{"compound": "Y6SiC2I6", "space_group": "C2/m", "method": "GLLB-SC", "calculated band gap [eV]": 1.22}
{"compound": "Hf3Ti2S10", "system": "Se atom occupying a S lattice site (site 3 of 5) in a sheet, 1 of 20 replaced", "method": "vdW-DF", "valence band maximum below the vacuum level [eV]": 6.28}
{"compound": "Na3BrI2", "space_group": "I4/mmm", "system": "(110) slab, film thickness 6.3 Å", "method": "PET-OMAD-S (machine-learned potential)", "surface energy per unit area [J m-2]": 0.10}
{"compound": "Y8O5N", "space_group": "C222", "method": "MACE-MPA-0 (machine-learned potential)", "bulk modulus B [GPa]": 110}
{"compound": "SrMgLaIn", "system": "(110) film, about 14 Å thick, with Pb for the outermost In", "method": "vdW-DF2", "work function [eV]": 3.57}
{"compound": "RuNi2Cu2", "space_group": "R-3m", "method": "SevenNet-0 (machine-learned potential)", "remark": "without LO-TO splitting", "maximum zone-center phonon frequency (no LO-TO splitting) [cm-1]": 226}
{"compound": "gadolinium monophosphide", "system": "(001) thin film, thickness ~8 Å, Zr replacing the outermost Gd atoms", "method": "DFT-HSE06", "remark": "doubtful: this k-mesh is coarse for a metal", "work function [eV]": 3.76}
{"compound": "SrPbZn2O2S2", "space_group": "P3m1", "system": "sheet, 1 layer", "method": "SevenNet-0 (machine-learned potential)", "remark": "doubtful: it includes the strain energy of another functional's geometry", "E_form [eV atom⁻¹]": -1.23}
{"compound": "Zr2NiCu", "space_group": "P21/m", "system": "(010) slab, film thickness 4.1 Å", "method": "DFT-r2SCAN", "work function [eV]": 3.91}
{"compound": "Hg2Zn2OF6", "space_group": "Fd-3m", "system": "neutral O interstitial, 44-atom cell, from the pure elements", "method": "DFT-HSE06", "remark": "doubtful: it includes the strain energy of another functional's geometry", "E_form [eV]": 1.00}
{"compound": "Te4O4Se3S", "space_group": "Cm", "method": "rev-vdW-DF2", "remark": "doubtful: it relaxed to a cell whose proportions differ from the given one's by over 8%", "E_form [eV atom⁻¹]": -0.53}
{"compound": "BaMgO2", "space_group": "P4/nmm", "system": "(100) surface, 11.8 Å film", "method": "DFT-PBEsol", "valence band maximum below the vacuum level [eV]": 4.12}
{"compound": "zinc-blende magnesium selenide", "space_group": "F-43m", "system": "Nb atom occupying a Mg lattice site, 1 of 27 replaced", "method": "DFT-r2SCAN", "cell parameter a [angstrom]": 5.953, "average distance from the impurity site to the 4 nearest atoms [angstrom]": 2.626, "atomic volume change ΔΩ/Ω0 [%]": 0.283}
{"compound": "gadolinium scandium oxide", "space_group": "P21/m", "system": "(001) slab, film thickness 12.0 Å", "method": "DFT-HSE06", "net magnetization [μB per atom]": 1.40}
{"compound": "Cs2PbZn2S4", "space_group": "C2/m", "system": "(010) surface, 8.1 Å film", "method": "SG4", "E_vac − E_CBM [eV]": 2.22}
{"compound": "NbW2Mo", "space_group": "Fm-3m", "system": "(110) slab, film thickness 11.2 Å", "method": "HSEsol+SOC", "density of electronic states g(E) within roughly 0.2 eV on either side of the Fermi level [states/eV per atom]": 0.557}